Computed values

formula, space group, method, remark, energy of formation [eV per atom]
rhombohedral AlO6Pr2Ti, "R-3, rhombohedral", LAK, doubtful: it includes the strain energy of another functional's geometry, -3.64
Sc2PCl3, P4/mmm, revPBE, -, -1.51